First-principles data

Q: What does r²SCAN give for WPd4Ag (Pmmm)?
A: The reflectance (450 nm) is 62 %, the reflectance (550 nm) is 62 %, the reflectance (633 nm) is 63 % and the reflectance (650 nm) is 64 %.